First-principles data

DFT (PBEsol) gives CuIn4AuSn4 (space group C2) (+1.5% isotropic strain within the (001) plane) a distance from Au to its farthest first-shell neighbor of 2.919 Å and a (001) out-of-plane strain of -1.271 %.
DFT (PBE) gives Be2YNbSi2 (space group P-3m1) an electronic density of states near the Fermi level (within about 0.2 eV) of 0.215 states/eV per atom.
MS2 predicts that AgIn4AuSn4 (space group C2) (+2.4% isotropic strain within the (010) plane) (remark: doubtful) has an electronic density of states near the Fermi level (within about 0.2 eV) of 0.524 states/eV per atom.
DFT-LDA predicts that SnCdSeTe (space group Pm) (with the lattice vectors of SnGeSeTe) (remark: doubtful) has an electronic density of states near the Fermi level (within about 0.2 eV) of 0.220 states/eV per atom and a Fermi-surface average of v_F of 6.360 10⁵ m/s.